Simulation summary

When Zn substituting for Si (Zn_Si) in low quartz (silicon dioxide) (charge -2, atom: O with 1 Si at 1.56 Å and 1 Zn at 1.92 Å, 1.9 Å from the defect) is calculated with r²SCAN, the QTAIM atomic charge of O in the ground state is -1.52 e and the O Bader charge variation ΔQ with respect to the perfect lattice is 0.11 e.